Calculations on P adatom on Al/Co-terminated CoAl(110) with rev-vdW-DF2 yield a minimum bond length from adsorbed-species phosphorus to surface cobalt of 2.15 Å and a minimum bond length from adsorbed-species phosphorus to surface aluminum of 2.61 Å.

With rev-vdW-DF2, we obtain for adsorbed PH$_{3}$ on clean CoSi$_{2}$(111) with a Si–Co–Si triple layer as the outermost layer (molecular adsorbate, areal density 0.91 nm⁻²) a min. d(P–Co), adsorbate P to surface Co of 2.17 Å.

With rev-vdW-DF2, we obtain for adsorbed PH$_{3}$ on Co/Si-terminated CoSi(100) a minimum bond length from adsorbed-species phosphorus to surface cobalt of 2.15 Å and a d(P–H) in the adsorbate of 1.43 Å.